Simulation summary

At the B3LYP-D4/C-PCM level, the second transition state in the aqueous cleavage of the Ge-Ge bond of Ge(GeH3)F2-GeH3 (a cluster model of germanium) by HF (3 further explicit waters, etchant at 1 mol/L, direct path with no adduct; at this point: 2 H transfers) shows a Ge–Ge_LG distance (LG: leaving group) of 5.420 Å and an imaginary-mode frequency ν_i (magnitude) of 538 cm⁻¹.
At the unimolecular rate theory on ωB97M-V//PBE0-D3(BJ) level, gaseous Si2H6 (10 Pa in a N₂ background of 100 Pa) (remark: this method missed its lab check on main-group rates) shows an upper bound on the total one-step unimolecular decomposition rate constant, as log10(k/s⁻¹), at 100 °C of -13.7, an upper bound on the total one-step unimolecular decomposition rate constant, as log10(k/s⁻¹), at 200 °C of -7.6, an upper bound on the total one-step unimolecular decomposition rate constant, as log10(k/s⁻¹), at 300 °C of -3.8, an upper bound on the total one-step unimolecular decomposition rate constant, as log10(k/s⁻¹), at 400 °C of -1.2 and a T(k_tot,upper = 0.01 s⁻¹) for one-step unimolecular decomposition of 365 °C.
According to rev-vdW-DF2 with spin-orbit coupling, a 4-layer stack of InSe in AbbA BccB AbbA BaaB stacking (stacking notation starts at the bottom, capitals mark anions) (remark: not checked against measurements) has a valence band maximum with respect to the top-side vacuum level, at 0.15 of the Γ→K distance of -5.612 eV, a VBM weight on layer 1 from the bottom of 17 %, a VBM weight on layer 2 from the bottom of 36 %, a VBM weight on layer 3 from the bottom of 34 %, a VBM weight on layer 4 from the bottom of 14 % and a conduction band minimum at Γ relative to the top vacuum level of -5.026 eV.
According to rev-vdW-DF2, the reaction CH3C* → CH3* + C* on Ir(211) (remark: not checked against measurements) has a surface reaction energy ΔE, each adsorbate in its own cell of 0.29 eV.
According to HSE, Cl_C in 4H-SiC (C(h) site, total magnetization 0 μ_B (q = +1) and 1 μ_B (q = 0)) (remark: the spin is unsure; a lower electronic state was found; such energies were too low in their lab check) has a vertical photoluminescence energy for electron capture at charge +1 of 0.07 eV, a vertical defect-to-conduction-band transition energy, initial charge 0 of 1.33 eV, a vertical luminescence energy for valence-band hole capture, initial defect charge 0 of 1.81 eV and an E_opt (vertical), hole photoionization to the valence band from charge +1 of 3.07 eV.
According to GGA-PBEsol, Ga_Ti in hcp Ti (remark: this method missed its lab check) has a change in defect formation energy at -1.5% volumetric strain under hydrostatic deformation of -39 meV, a change in defect formation energy at +1.5% volumetric strain under hydrostatic deformation of 38 meV, an E_f(ε) − E_f(0) for biaxial strain ε = -2% in the (001) plane of -87 meV, an E_f(ε) − E_f(0) for biaxial strain ε = +2% in the (001) plane of 70 meV, a ΔE^f (σ ∥ [100], ε = -1%) of -11 meV and a ΔE^f (σ ∥ [100], ε = +1%) of 13 meV.
At the B2GP-PLYP-D3(BJ)//ωB97X-D3(BJ) level, the electron-attachment-induced fragmentation of vapor-phase MoO₃ into MoO₂⁻ and neutral O (remark: not checked against measurements) shows a thermodynamic threshold (T = 0 K) of 4.25 eV.
At the RPBE//rev-vdW-DF2 level, the reaction 7 AlH3(N(CH3)3)(g) + TiBr4(g) → Al3Ti(s) + 4 AlH2Br(g) + 7 N(CH3)3(g) + 13/2 H2(g) (remark: this method missed its lab check, putting depositions too far uphill) shows a ΔE_elec of reaction of 0.91 eV, a reaction free energy ΔG(T = 200 °C, p_i = 1 bar for each gas) of -5.62 eV, a reaction free energy ΔG(T = 300 °C, p_i = 1 bar for each gas) of -6.86 eV and a reaction free energy ΔG(T = 400 °C, p_i = 1 bar for each gas) of -8.09 eV.